Calculated properties

Formula; Symmetry; Case; Theory; Remark; Result
Zn2(SeO3)F2; Pnma; -; r²SCAN; -; "vibrational contribution to the free energy at 50 K 58 meV atom⁻¹; vibrational contribution to the free energy at 100 K 56 meV atom⁻¹; vibrational contribution to the free energy at 200 K 45 meV atom⁻¹; vibrational contribution to the free energy at 298 K 26 meV atom⁻¹; vibrational contribution to the free energy at 600 K -71 meV atom⁻¹; vibrational contribution to the free energy at 1000 K -256 meV atom⁻¹"
Al2SiS; I-42d; at 600 K; r²SCAN; -; "phonon frequency below which 50% of the heat is carried 82 cm-1; phonon frequency below which 90% of the heat is carried 178 cm-1"
rhombohedral ZnAl4As4Se; R3m, #160; -; r²SCAN; -; "maximum Pockels coefficient r_max 1.61 pm/V; largest product of the cubed refractive index and the Pockels coefficient 35.4 pm/V; max. EO figure of merit n³r/ε_r (ε_r parallel to the field) 3.49 pm/V"
orthorhombic BaMgSe2; Cmcm, #63; electrons; HSE06+SOC; -; "S at carrier concentration 1e+18 cm⁻³ and T = 600 K -484 μV K⁻¹; S at carrier concentration 1e+19 cm⁻³ and T = 600 K -289 μV K⁻¹; S at carrier concentration 1e+20 cm⁻³ and T = 600 K -118 μV K⁻¹"
orthorhombic Ba2BiF8; Imm2, #44; -; r²SCAN; without LO-TO splitting; top zone-centre optical mode 444 cm-1
rhombohedral BaTiO3; R3m; -; r²SCAN; -; "O rms vibrational amplitude per axis at 0 K 5.6 pm; O rms vibrational amplitude per axis at 300 K 7.8 pm; Ti rms vibrational amplitude per axis at 0 K 3.8 pm; Ti rms vibrational amplitude per axis at 300 K 6.2 pm; Ba rms vibrational amplitude per axis at 0 K 3.4 pm; Ba rms vibrational amplitude per axis at 300 K 7.0 pm"
monoclinic AuS; C2/m, #12; electrons; r²SCAN+SOC; The undoped crystal's own electrons and holes change the coefficient by 10 μV/K or more up to 10¹⁸ per cm³ at 600 K and up to 10¹⁹ at 900 K, and the second set's often at heavier doping and lower temperature too. Those values hang on the gap, and on giving electrons and holes the same relaxation time. r2SCAN usually makes a gap too narrow. HSE06 gives these bands a gap of 1.00 eV; "S at carrier concentration 1e+18 cm⁻³ and T = 600 K -481 μV K⁻¹; S at carrier concentration 1e+19 cm⁻³ and T = 600 K -381 μV K⁻¹; S at carrier concentration 1e+20 cm⁻³ and T = 600 K -192 μV K⁻¹; S at carrier concentration 1e+21 cm⁻³ and T = 600 K -56 μV K⁻¹"
CaSb2S4; C2; -; r²SCAN+rVV10 and r²SCAN; -; "maximum longitudinal piezoelectric stress coefficient 0.23 C/m²; unsigned hydrostatic piezo coefficient d_h 3.0 pC/N; (k_t²)_max 0.5 %"
monoclinic SrBeF4; P2_1/c, #14; for T = 300 K; r²SCAN; -; "force from third-order IFCs as % of that from second-order IFCs at classical thermal displacements 17; 4ph percentage of the scattering rate of heat-carrying modes 18; wave-like tunneling share of κ_L in percent 39"
monoclinic Ag2Zn(SCN)4; C2/c, #15; -; r²SCAN; -; "ε_inf 3.38; ionic contribution to the dielectric constant 1.57; refraction index 1.84; linear birefringence 0.245; normal-incidence reflectance below the band gap 0.087; electronic polarizability 32.0 Å³ per formula unit"
hexagonal CmCl3; P6_3/m, #176; for T = 600 K; r²SCAN; -; "lattice thermal conductivity κ_L 1.1 W m-1 K-1; κ_L (isotopically pure) 1.1 W m-1 K-1; phonon thermal conductivity κ_ph in grains of size 100 nm 0.92 W m-1 K-1; phonon thermal diffusivity D_ph 0.66 mm²/s; C_V per unit volume 1.62 MJ/(m³ K); C_v-weighted anharmonic phonon linewidth as % of frequency 6.7"
Ba4CaTe5; R-3m; -; HSE; -; "ε_inf 5.39; refraction index 2.32; linear birefringence 0.014; normal-incidence reflectance below the band gap 0.158; electronic polarizability 57.9 Å³ per formula unit"